DFT results

Calculations on orthorhombic NiSi (Pnma) (structure type MnP, lattice parameters b < a < c, loaded normal to (010) under uniaxial strain conditions, zero lateral strain) with GGA-PBEsol (remark: not well converged with the k-mesh, so an early peak may not be real; past the first instability in r2SCAN) yield a σ_true at 15% tensile strain of 27.3 GPa, a σ_true at 18% tensile strain of 30.2 GPa, a σ_true at 21% tensile strain of 32.4 GPa, a σ_true at 24% tensile strain of 34.2 GPa, a σ_true at 27% tensile strain of 35.5 GPa and a σ_true at 30% tensile strain of 36.4 GPa. Calculations on BAs (F-43m) (in tension along [211], other stresses relaxed) with r²SCAN yield a σ_true at 1% tensile strain of 3.12 GPa, a σ_true at 2.5% tensile strain of 7.53 GPa, a σ_true at 5% tensile strain of 14.2 GPa, a σ_true at 7.5% tensile strain of 19.8 GPa, a σ_true at 10% tensile strain of 24.4 GPa and a σ_true at 12.5% tensile strain of 27.8 GPa. Calculations on hexagonal ZnO (P63mc) (WZ phase, relaxed [2-1-10] tensile test, constant P = −2 GPa, σ and ε referenced to the hydrostatic state) with RPBE yield a σ_true at 1% tensile strain of 1.15 GPa, a σ_true at 2.5% tensile strain of 2.89 GPa, a σ_true at 5% tensile strain of 5.62 GPa, a σ_true at 7.5% tensile strain of 8.22 GPa, a σ_true at 10% tensile strain of 10.6 GPa and a σ_true at 12.5% tensile strain of 12.6 GPa. With GGA-PBEsol, we obtain for Ru (P63/mmc) (in tension along [2-1-13], other stresses relaxed) a σ_true at 1% tensile strain of 5.30 GPa, a σ_true at 2.5% tensile strain of 12.5 GPa and a σ_true at 5% tensile strain of 22.5 GPa. With r²SCAN, we obtain for ZrO2 (P21/c) (baddeleyite structure, axes a < b < c, β = 99°, in tension along [100], other stresses relaxed) a σ_true at 11.2% tensile strain of 24.5 GPa, a σ_true at 11.9% tensile strain of 25.6 GPa and a σ_true at 12.2% tensile strain of 26.0 GPa. Calculations on cubic MgAl2O4 (Fd-3m) (spinel structure, tensile strain along [100], other stress components free to relax) with GGA-PBEsol (remark: past the first instability in r2SCAN) yield a σ_true at 17.5% tensile strain of 23.6 GPa, a σ_true at 20% tensile strain of 24.6 GPa, a σ_true at 22.5% tensile strain of 24.9 GPa, a σ_true at 25% tensile strain of 24.7 GPa and a σ_true at 27.5% tensile strain of 24.1 GPa. Calculations on hexagonal SiC (P63mc) (wurtzite phase, under uniaxial tensile stress in the [10-10] direction) with RPBE yield a σ_true at 1% tensile strain of 4.56 GPa, a σ_true at 2.5% tensile strain of 11.1 GPa, a σ_true at 5% tensile strain of 21.3 GPa, a σ_true at 7.5% tensile strain of 30.3 GPa, a σ_true at 10% tensile strain of 37.9 GPa and a σ_true at 12.5% tensile strain of 43.9 GPa. Calculations on ordered As-for-Mo substitution (1 per 16 Mo sites) in Mo (Im-3m) (Mo15As cell in Pm-3m, no net charge, uniaxial-stress tension in [100], other stress components zero) with RPBE yield a σ_true at 1% tensile strain of 2.82 GPa, a σ_true at 2.5% tensile strain of 6.67 GPa, a σ_true at 5% tensile strain of 12.2 GPa, a σ_true at 7.5% tensile strain of 16.7 GPa, a σ_true at 10% tensile strain of 20.0 GPa and a σ_true at 12.5% tensile strain of 21.5 GPa. Calculations on cubic Co (Fm-3m) (tensile axis ∥ [100], all other σij = 0) with GGA-PBEsol yield a σ_true at 1% tensile strain of 2.04 GPa, a σ_true at 2.5% tensile strain of 5.12 GPa, a σ_true at 5% tensile strain of 9.89 GPa, a σ_true at 7.5% tensile strain of 14.5 GPa, a σ_true at 10% tensile strain of 19.4 GPa and a σ_true at 12.5% tensile strain of 24.5 GPa. With r²SCAN, we obtain for ordered Pb-for-Cu substitution (1 per 16 Cu sites) in Cu (Fm-3m) (neutral Cu15Pb cell with Im-3m symmetry, [110] tension, lateral contraction and shears free to relax) a σ_true at 10% tensile strain of 2.64 GPa.